Calculated properties

* In6P5As (space group P3m1): GFN1-xTB (tight binding) lowest optical phonon at the zone centre (negative if imaginary) 25.56 cm⁻¹
* HgTe (space group P6422): DFT-LDA lowest optical phonon at the zone centre (negative if imaginary) -35.95 cm⁻¹
* ordered TiSi0.5Ge0.5 (space group Pmmm): DFT (PBE) lowest optical phonon at the zone centre (negative if imaginary) 81.28 cm⁻¹
* CuFe (space group R-3m): MACE-MPA-0 (machine-learned potential) lowest optical phonon at the zone centre (negative if imaginary) 110.1 cm⁻¹
* KScHf2O6 (space group P4/mmm): MACE-MPA-0 (machine-learned potential) lowest optical phonon at the zone centre (negative if imaginary) -313.6 cm⁻¹
* ordered Sc0.5In0.5N (space group Pmn21): DFT (r2SCAN) lowest optical phonon at the zone centre (negative if imaginary) 100.1 cm⁻¹, mean electronic relative permittivity 6.352, long-wavelength refractive index (mean over directions) 2.520
* cotunnite strontium fluoride, sheared by +2.4% between the [001] and [010] axes: DFT (PBE) lowest optical phonon at the zone centre (negative if imaginary) 52.14 cm⁻¹, mean electronic relative permittivity 2.368, long-wavelength refractive index (mean over directions) 1.539; vs lab value: unstrained SrF2 (PbCl2 type, Pnma): refractive index = 1.482 (at 589 nm); unstrained SrF2 (fluorite, Fm-3m): electronic permittivity = 2.07 (80 K)
* CuPt-ordered GaP0.5As0.5: DFT (PBEsol) lowest optical phonon at the zone centre (negative if imaginary) 65.77 cm⁻¹
* copper(II) selenide (CuSe) (space group P4/nmm), +2.4% (001) biaxial strain, out-of-plane dimension fixed: DFT-LDA lowest optical phonon at the zone centre (negative if imaginary) 93.54 cm⁻¹
* Cd3Bi2S2Cl8 (space group C2/m): PET-OMAD-S+D3(BJ) (machine-learned potential) lowest optical phonon at the zone centre (negative if imaginary) 20.39 cm⁻¹
* Sn3Ge8C (space group Pm): GFN1-xTB (tight binding) lowest optical phonon at the zone centre (negative if imaginary) 30.61 cm⁻¹
* Ga5AlP6 (space group C222), +2.4% (001) biaxial strain, out-of-plane dimension fixed: DFT (PBEsol) lowest optical phonon at the zone centre (negative if imaginary) 96.99 cm⁻¹, mean electronic relative permittivity 10.60, long-wavelength refractive index (mean over directions) 3.256
* HfSnS2Se2 (space group P2/m), (100) in-plane biaxial strain of +3%: PBE+D3(BJ) lowest optical phonon at the zone centre (negative if imaginary) 43.52 cm⁻¹
* TiNiSi4 (space group R-3m): DFT (PBEsol) lowest optical phonon at the zone centre (negative if imaginary) 157.1 cm⁻¹
* Cu2O (space group Pn-3m), -1.5% uniaxial strain along [001]: rigid-ion Morse (force field) lowest optical phonon at the zone centre (negative if imaginary) -38.33 cm⁻¹
* BO2N, two-dimensional crystal, uniaxial strain εyy = +0.5%, y in-plane and ⊥ shortest lattice vector: SevenNet-0 (machine-learned potential) lowest optical phonon at the zone centre (negative if imaginary) -593.3 cm⁻¹
* IrCo3Si4 (space group R3): rVV10 lowest optical phonon at the zone centre (negative if imaginary) 132.7 cm⁻¹
* MgCdZnO3 (space group Cm), +3% shear strain between [010] and [001]: SevenNet-l3i5 (machine-learned potential) lowest optical phonon at the zone centre (negative if imaginary) 88.16 cm⁻¹
* RbSr2AsI2 (space group P-6m2): DFT (PBEsol) lowest optical phonon at the zone centre (negative if imaginary) 42.29 cm⁻¹
* SrZn2P2 (space group P-3m1), sheared by +4.5% between the [11-20] and [0001] axes: DFT (PBEsol) lowest optical phonon at the zone centre (negative if imaginary) 82.10 cm⁻¹
* YScAlN3 (space group C2/m): PET-OMAD-S (machine-learned potential) lowest optical phonon at the zone centre (negative if imaginary) -213.5 cm⁻¹
* orthorhombic tridymite (silica) (space group C2221), (001) in-plane biaxial strain of +1%: PET-OMAD-S (machine-learned potential) lowest optical phonon at the zone centre (negative if imaginary) 42.95 cm⁻¹
* SrCaGaSbO6 (space group I-4): MACE-MPA-0 (machine-learned potential) lowest optical phonon at the zone centre (negative if imaginary) -106.9 cm⁻¹
* silver chromium diselenide (AgCrSe2) (space group R3m): DFT (PBE) lowest optical phonon at the zone centre (negative if imaginary) 40.90 cm⁻¹
* NiO2, sheet: SCAN lowest optical phonon at the zone centre (negative if imaginary) 543.1 cm⁻¹
* CoPt2Ni (space group Pmm2): EAM (force field) lowest optical phonon at the zone centre (negative if imaginary) 80.33 cm⁻¹
* ordered Ge0.9Si0.1 (space group R3m): PET-MAD-S 1.6 (machine-learned potential) lowest optical phonon at the zone centre (negative if imaginary) 43.85 cm⁻¹
* ordered Zr0.5Ti0.5Si0.5Ge0.5 (space group Pmmm): PET-OMat-S (machine-learned potential) lowest optical phonon at the zone centre (negative if imaginary) -32.85 cm⁻¹
* L12 LuGa3, uniaxial strain ∥ [111]: +3%: DFT (PBE) lowest optical phonon at the zone centre (negative if imaginary) 84.45 cm⁻¹
* PbCdSeTe (space group R3m), +1.6% strain along the [0001] axis, no transverse cell relaxation: DFT-LDA lowest optical phonon at the zone centre (negative if imaginary) 51.20 cm⁻¹
* ordered In0.5Ga0.5Sb (space group P3m1): DFT-LDA lowest optical phonon at the zone centre (negative if imaginary) 32.09 cm⁻¹
* Zr3Ag (space group Pm-3m): MACE-MPA-0 (machine-learned potential) lowest optical phonon at the zone centre (negative if imaginary) 99.66 cm⁻¹